{"compound": "KMn4As3", "space_group": "R-3m", "method": "r2SCAN+rVV10", "ρ [g/cm³]": 4.61, "energy relative to the most stable decomposition products [meV atom⁻¹]": 39, "cohesive energy E_c [eV/atom]": 3.51}
{"compound": "CdPt5P", "space_group": "#123", "method": "r2SCAN meta-GGA", "ρ [g/cm³]": 16.90, "energy relative to the most stable decomposition products [meV atom⁻¹]": -56, "cohesive energy E_c [eV/atom]": 5.11, "DOS at E_F [per eV per atom]": 0.40}
{"compound": "MnBr2", "space_group": "#58", "method": "r2SCAN+U+rVV10", "ρ [g/cm³]": 4.50, "energy relative to the most stable decomposition products [meV atom⁻¹]": 39, "experiment": "MnBr2 (hexagonal, P-3m1): density = 4.39 g/cm³"}
{"compound": "Tl2Hg2Sm3Na2", "space_group": "#139", "method": "r2SCAN meta-GGA", "ρ [g/cm³]": 8.50, "energy relative to the most stable decomposition products [meV atom⁻¹]": 20, "DOS at E_F [per eV per atom]": 0.63}